Ir(111), with a quarter layer of O in fcc hollows (2×2), surface Ir atom (bonded to H, O and 9 Ir; 1.2 Å below the adsorbate-free surface's top heavy atom; one of 2 alike) beside reacted SiH4 (split into SiH2 (on Ir and O) and 2 × H (on Ir)), coverage 0.98 per nm² by PBEsol ΔSCF on r2SCAN+rVV10 geometries (remark: its lab check passed, but had no case like this; other products may be lower) -> Ir 4f7/2 binding energy (referenced to the Fermi level, calibrated to one measured line) 60.63 eV, Ir 4f7/2 chemical shift referenced to the substrate's own Ir 4f7/2 line -0.17 eV